First-principles data

hexagonal PtY2Si3 (P6/mmm); r²SCAN; max. phonon frequency: 493 1/cm; phonon band center: 217 1/cm; ΘD from the first moment of the phonon DOS: 416 K; largest phonon band gap: 45 1/cm; zero-point energy: 40.4 meV per atom; heat capacity per unit mass at constant volume and 298 K: 0.293 J g⁻¹ K⁻¹
zavaritskite (BiOF) (P4/nmm); r²SCAN; max. phonon frequency: 512 1/cm; highest LO phonon frequency at Γ: 512 1/cm; phonon band center: 210 1/cm; ΘD from the first moment of the phonon DOS: 403 K; largest phonon band gap: 0 1/cm; zero-point energy: 39.1 meV per atom
trigonal TiBaTeO6 (P-31c); r²SCAN; max. phonon frequency: 723 1/cm; highest LO phonon frequency at Γ: 723 1/cm; phonon band center: 371 1/cm; ΘD from the first moment of the phonon DOS: 711 K; largest phonon band gap: 37 1/cm; zero-point energy: 68.9 meV per atom
RbHoS2 (R-3m); r2SCAN+rVV10; max. phonon frequency: 298 1/cm; highest LO phonon frequency at Γ: 298 1/cm; phonon band center: 161 1/cm; ΘD from the first moment of the phonon DOS: 309 K; largest phonon band gap: 34 1/cm; zero-point energy: 29.9 meV per atom
orthorhombic HfMnSr2S5 (Cmc21); r²SCAN; max. phonon frequency: 361 1/cm; highest LO phonon frequency at Γ: 360 1/cm; phonon band center: 183 1/cm; ΘD from the first moment of the phonon DOS: 351 K; largest phonon band gap: 0 1/cm; zero-point energy: 34.0 meV per atom
Heusler Pd2MnAl (Fm-3m); r²SCAN; max. phonon frequency: 284 1/cm; phonon band center: 169 1/cm; ΘD from the first moment of the phonon DOS: 325 K; largest phonon band gap: 33 1/cm; zero-point energy: 31.5 meV per atom; heat capacity per unit mass at constant volume and 298 K: 0.318 J g⁻¹ K⁻¹
monoclinic HoLiP4O12 (C2/c); r²SCAN; max. phonon frequency: 1348 1/cm; highest LO phonon frequency at Γ: 1339 1/cm; phonon band center: 531 1/cm; ΘD from the first moment of the phonon DOS: 1018 K; largest phonon band gap: 107 1/cm; zero-point energy: 98.7 meV per atom
monoclinic CaP2S6 (C2/c); r²SCAN; max. phonon frequency: 665 1/cm; highest LO phonon frequency at Γ: 658 1/cm; phonon band center: 261 1/cm; ΘD from the first moment of the phonon DOS: 501 K; largest phonon band gap: 57 1/cm; zero-point energy: 48.6 meV per atom
AgCu3F6 (C2/m); r²SCAN (remark: may be too low, without LO-TO splitting); max. phonon frequency: 487 1/cm
orthorhombic VOCl (Pmmn); r2SCAN+U+rVV10; max. phonon frequency: 722 1/cm; highest LO phonon frequency at Γ: 720 1/cm; phonon band center: 310 1/cm; ΘD from the first moment of the phonon DOS: 596 K; largest phonon band gap: 0 1/cm; zero-point energy: 57.7 meV per atom
tetragonal ordered Mg0.9375Zn0.0625O (P4/mmm); r²SCAN; max. phonon frequency: 711 1/cm; highest LO phonon frequency at Γ: 711 1/cm; phonon band center: 393 1/cm; ΘD from the first moment of the phonon DOS: 754 K; largest phonon band gap: 0 1/cm; zero-point energy: 73.1 meV per atom
orthorhombic Pd5Fe (Cmmm); r²SCAN; max. phonon frequency: 242 1/cm; phonon band center: 148 1/cm; ΘD from the first moment of the phonon DOS: 283 K; largest phonon band gap: 0 1/cm; zero-point energy: 27.5 meV per atom; heat capacity per unit mass at constant volume and 298 K: 0.243 J g⁻¹ K⁻¹
rhombohedral K3B12H12Br (R-3m); r²SCAN; max. phonon frequency: 2627 1/cm; phonon band center: 915 1/cm; ΘD from the first moment of the phonon DOS: 1755 K; largest phonon band gap: 1438 1/cm; zero-point energy: 170.1 meV per atom; heat capacity per unit mass at constant volume and 298 K: 0.869 J g⁻¹ K⁻¹
rhombohedral RhTbSr3O6 (R-3c); r²SCAN; max. phonon frequency: 595 1/cm; highest LO phonon frequency at Γ: 595 1/cm; phonon band center: 287 1/cm; ΘD from the first moment of the phonon DOS: 551 K; largest phonon band gap: 12 1/cm; zero-point energy: 53.4 meV per atom
tetragonal Hf5BN4 (I4/m); r²SCAN; max. phonon frequency: 688 1/cm; phonon band center: 329 1/cm; ΘD from the first moment of the phonon DOS: 630 K; largest phonon band gap: 233 1/cm; zero-point energy: 61.1 meV per atom; heat capacity per unit mass at constant volume and 298 K: 0.204 J g⁻¹ K⁻¹
Li2ZrF6 (P-31m); r²SCAN; max. phonon frequency: 634 1/cm; highest LO phonon frequency at Γ: 634 1/cm; phonon band center: 298 1/cm; ΘD from the first moment of the phonon DOS: 571 K; largest phonon band gap: 0 1/cm; zero-point energy: 55.4 meV per atom